With r2SCAN+U, we obtain for monoclinic Co₂V₂O₇ [C2/m, no. 12] a theoretical Eg^dir of 1.83 eV.
With HSE06 hybrid DFT, we obtain for cubic In₃TaS₄ [I4̄3m, no. 217] a theoretical Eg^dir of 2.62 eV.
Calculations on Cs3LiF4 [C2/m] with r2SCAN meta-GGA yield a formation enthalpy of -2.93 eV per atom.
With r2SCAN meta-GGA, we obtain for cubic Zr₃Ni₃Sb₄ [I4̄3d, no. 220] a density ρ of 8.28 g cm⁻³, a formation energy with respect to competing phases of 16 meV atom⁻¹ and an atomisation energy per atom of 4.84 eV per atom.
Calculations on tetragonal Cs₂GeRnF₆ [I4/mmm, no. 139] with r2SCAN+rVV10 yield a magnetic moment of 0.00 Bohr magnetons per atom.
Calculations on triclinic Mn₂(SO₄)₃ [P1̄, no. 2] with r2SCAN+U yield a G-modulus of 29.1 GPa and a modulus of elasticity in tension of 73 GPa.
Calculations on tetragonal LaGa₂Ge₂ [I4/mmm, no. 139] with DFT (PBE) yield a formation enthalpy of -0.35 eV per atom.
Calculations on trigonal RuRh₃Pd₆ [P3m1, no. 156] with DFT (PBE) yield a density ρ of 11.75 g cm⁻³, a formation energy with respect to competing phases of 33 meV atom⁻¹, an atomisation energy per atom of 4.59 eV per atom and a D(EF) of 1.91 per eV per atom.